## HfRu3C in Pm-3m, +1.6% biaxial strain in the (110) plane, other dimensions held
SevenNet-l3i5 (machine-learned potential) results
energy relative to the unstrained structure: 11.88 meV per atom
⟨σ∥⟩ (tension positive): 8.411 GPa

## ordered AlP0.5As0.5 in R-3m
DFT (r2SCAN) results
orientationally averaged effective hole mass (harmonic average): 0.199 m_0
Hill shear modulus: 44.42 GPa
aggregate Young's modulus Y (VRH): 111.2 GPa
C11: 139.9 GPa
C12: 45.46 GPa

## SiH3Cl in Cmc2_1
TASK results
conduction-band effective mass: 1.28 m_0

## hcp Hf in P63/mmc
WC+SOC results
mean density of states in a window of roughly ±0.2 eV centred on EF: 0.866 states/eV per atom

## Pd5PbAs in P4/mmm
OFR2 results
589 nm reflectivity: 62.54 %
n at 589 nm: 2.686
extinction coefficient k at 589 nm: 3.885
n at 193 nm: 1.547
extinction coefficient k at 193 nm: 1.828

## BaAl2ZrO6 in R32
QSGW results
calculated direct band gap: 5.857 eV

## PdS2Br6 in P-1, on the lattice of PdSe2Br6
rVV10 results
Hill shear modulus: 4.55 GPa
aggregate Young's modulus Y (VRH): 11.95 GPa
VRH Poisson's ratio: 0.314

## Pb3Cd3SSe5 in P3m1
DFT (PBEsol) results
remark: doubtful: the gap is so narrow that the bands may be inverted
conduction-band effective mass: 0.19 m_0

## Ni12AlP3 in P4/mmm
vdW-DF3-opt2 results
mean density of states in a window of roughly ±0.4 eV centred on EF: 0.744 states/eV per atom

## B4As3P in P-43m
GFN1-xTB (tight binding) results
Hill shear modulus: 129.8 GPa
aggregate Young's modulus Y (VRH): 305.1 GPa
C11: 290.0 GPa
C12: 89.64 GPa
C44: 154.4 GPa

## CdAsI in P2_1/m
rev-vdW-DF2 results
mean density of states in a window of roughly ±0.2 eV centred on EF: 0.196 states/eV per atom

## MnPt2Ni4 in C2/m
DFT (r2SCAN) results
formation energy from the elements: -0.2 eV per atom